1. eta-Ta2N3 (space group No. 62): r2SCAN (remark: doubtful: the cell's symmetry or starting geometry may have kept it from a lower structure) formation energy from the elements -1.2 eV per atom
2. FeSi (space group Pm-3m), Ga substituting for Fe, 1 in 16: PBEsol density of states within about 0.4 eV of the Fermi energy 0.651 states/eV per atom